Simulation summary

We ran GGA-PBEsol on Lu2MoO6 [#121] and found that its elastic stiffness coefficient c33 is 229.5 GPa, its elastic stiffness coefficient c44 is 38.60 GPa, its Poisson's ratio from the Hill-averaged bulk and shear moduli is 0.353, its longitudinal wave velocity of the polycrystalline aggregate is 5.199 km s⁻¹, its speed of sound (shear waves, polycrystal) is 2.476 km s⁻¹ and its ΘD (elastic) is 349.7 K.
We ran GGA-PBEsol on CaPt6B2 [P6/mmm] and found that its elastic stiffness coefficient c33 is 428.8 GPa, its elastic stiffness coefficient c44 is 13.58 GPa and its Poisson's ratio from the Hill-averaged bulk and shear moduli is 0.391.
We ran GGA-PBEsol on Hf2NiSi2 [#127] and found that its elastic stiffness coefficient c33 is 269.6 GPa, its elastic stiffness coefficient c44 is 135.4 GPa, its highest phonon frequency at q = 0 for the cell used in the calculation is 454.0 cm^-1, its Poisson's ratio from the Hill-averaged bulk and shear moduli is 0.257, its longitudinal wave velocity of the polycrystalline aggregate is 5.441 km s⁻¹ and its speed of sound (shear waves, polycrystal) is 3.110 km s⁻¹.
We ran r²SCAN on ScPd6Ge2 [#189] and found that its elastic stiffness coefficient c33 is 155.1 GPa, its elastic stiffness coefficient c44 is 52.46 GPa, its Poisson's ratio from the Hill-averaged bulk and shear moduli is 0.374, its longitudinal wave velocity of the polycrystalline aggregate is 4.540 km s⁻¹, its speed of sound (shear waves, polycrystal) is 2.036 km s⁻¹ and its ΘD (elastic) is 274.6 K.
We ran GGA-PBEsol on Mn5Ir [#189] and found that its elastic stiffness coefficient c33 is 625.4 GPa, its elastic stiffness coefficient c44 is 171.9 GPa, its Poisson's ratio from the Hill-averaged bulk and shear moduli is 0.276, its longitudinal wave velocity of the polycrystalline aggregate is 6.869 km s⁻¹, its speed of sound (shear waves, polycrystal) is 3.820 km s⁻¹ and its ΘD (elastic) is 570.1 K.
When Ba3Sr3Ca [#176] is calculated with GGA-PBEsol, the elastic stiffness coefficient c33 is 26.19 GPa, the elastic stiffness coefficient c44 is 6.40 GPa, the Poisson's ratio from the Hill-averaged bulk and shear moduli is 0.255, the longitudinal wave velocity of the polycrystalline aggregate is 2.445 km s⁻¹, the speed of sound (shear waves, polycrystal) is 1.402 km s⁻¹ and the ΘD (elastic) is 123.6 K.
We ran rVV10 on ordered In0.5Ga0.5S0.25Se0.75 [#156] and found that its elastic stiffness coefficient c33 is 40.39 GPa, its elastic stiffness coefficient c44 is 8.02 GPa and its Poisson's ratio from the Hill-averaged bulk and shear moduli is 0.282.
When Ir2CoAl4 [#166] is calculated with GGA-PBEsol, the elastic stiffness coefficient c33 is 278.2 GPa, the elastic stiffness coefficient c44 is 63.63 GPa, the Poisson's ratio from the Hill-averaged bulk and shear moduli is 0.319, the longitudinal wave velocity of the polycrystalline aggregate is 5.556 km s⁻¹, the speed of sound (shear waves, polycrystal) is 2.866 km s⁻¹ and the ΘD (elastic) is 394.4 K.
When Ru2RhCoAl4 [R3m] is calculated with GGA-PBEsol, the elastic stiffness coefficient c33 is 386.6 GPa, the elastic stiffness coefficient c44 is 114.2 GPa, the Poisson's ratio from the Hill-averaged bulk and shear moduli is 0.260, the longitudinal wave velocity of the polycrystalline aggregate is 6.941 km s⁻¹, the speed of sound (shear waves, polycrystal) is 3.953 km s⁻¹ and the ΘD (elastic) is 560.4 K.
We ran r²SCAN on Pd3C [#182] and found that its elastic stiffness coefficient c33 is 266.5 GPa, its elastic stiffness coefficient c44 is 69.87 GPa, its Poisson's ratio from the Hill-averaged bulk and shear moduli is 0.363, its longitudinal wave velocity of the polycrystalline aggregate is 5.090 km s⁻¹, its speed of sound (shear waves, polycrystal) is 2.362 km s⁻¹ and its ΘD (elastic) is 335.6 K.
When CaPd4In2Sn [#166] is calculated with GGA-PBEsol, the elastic stiffness coefficient c33 is 154.9 GPa, the elastic stiffness coefficient c44 is 22.03 GPa and the Poisson's ratio from the Hill-averaged bulk and shear moduli is 0.373.
When MgLu2B6 [#191] is calculated with r²SCAN, the elastic stiffness coefficient c33 is 365.1 GPa, the elastic stiffness coefficient c44 is 145.6 GPa, the Poisson's ratio from the Hill-averaged bulk and shear moduli is 0.130, the longitudinal wave velocity of the polycrystalline aggregate is 7.234 km s⁻¹, the speed of sound (shear waves, polycrystal) is 4.717 km s⁻¹ and the ΘD (elastic) is 699.4 K.